- L12 NbRh3, (111)-oriented surface, 6.7 Å thin film: mBEEF density of states within about 0.2 eV of the Fermi level 0.978 states/eV per atom